1. HfF4(100), ligand transfer F* + BBr3 → Br* + BFBr2, which hands Br to a top Hf atom (originally bonded to 6 F), cell area 1.52 nm²: r2SCAN+rVV10 (remark: not checked against measurements) relative energy of the most stable bound configuration found, referenced to the separated reactants -1.21 eV, reaction energy from the most stable bound state found to the separated products 0.76 eV
2. ScF3(100) at its fivefold site, ligand transfer F* + Hacac → acac* + HF, which hands acac to a top Sc atom (originally bonded to 5 F), 1.62 nm² cell: r2SCAN+rVV10 (remark: not checked against measurements) relative energy of the most stable bound configuration found, referenced to the separated reactants -2.27 eV, reaction energy from the most stable bound state found to the separated products 1.41 eV
3. GaF3(01-12) at its fivefold site, ligand transfer F* + AlCl(CH3)2 → Cl* + AlF(CH3)2, which hands Cl to a top Ga atom (originally bonded to 5 F), 2.01 nm² cell: RPBE//r2SCAN+rVV10 (remark: not checked against measurements) relative energy of the most stable bound configuration found, referenced to the separated reactants -1.70 eV
4. a-HfOF2, ligand transfer F* + SiHCl(CH3)2 → Cl* + SiHF(CH3)2, which hands Cl to a top Hf atom (originally bonded to 6 F), cell area 1.39 nm²: ωB97M-V//r2SCAN+rVV10 (remark: not checked against measurements; one site of one small amorphous model) relative energy of the most stable bound configuration found, referenced to the separated reactants -1.43 eV, reaction energy from the most stable bound state found to the separated products 1.30 eV
5. fluorinated wurtzite ZnO(10-10), with 11.9 F per nm², ligand transfer F* + SiHCl3 → Cl* + SiHFCl2, which hands Cl to a top Zn atom (originally bonded to 4 F and 1 O), 1.34 nm² cell: ωB97M-V//r2SCAN+rVV10 (remark: not checked against measurements; the surface is metastable, as it has a lower form) relative energy of the most stable bound configuration found, referenced to the separated reactants -1.62 eV
6. MgF2(110), ligand transfer F* + SiCl3(CH3) → Cl* + SiFCl2(CH3), which hands Cl to a top Mg atom (originally bonded to 5 F), cell area 1.58 nm²: ωB97M-V//r2SCAN+rVV10 (remark: not checked against measurements) relative energy of the most stable bound configuration found, referenced to the separated reactants -1.33 eV
7. α-AlF3(11-20), ligand transfer F* + AlCl(CH3)2 → CH3* + AlFCl(CH3), which hands CH3 to a top Al atom (originally bonded to 5 F), cell area 1.39 nm²: HSE06-D3(BJ)//r2SCAN+rVV10 (remark: not checked against measurements) relative energy of the most stable bound configuration found, referenced to the separated reactants -3.01 eV, reaction energy from the most stable bound state found to the separated products 2.85 eV
8. LaF3(0001), ligand transfer F* + HBr → Br* + HF, which hands Br to a top La atom (originally bonded to 9 F), cell area 1.33 nm²: ωB97M-V//r2SCAN+rVV10 (remark: not checked against measurements) relative energy of the most stable bound configuration found, referenced to the separated reactants -1.09 eV, reaction energy from the most stable bound state found to the separated products 0.80 eV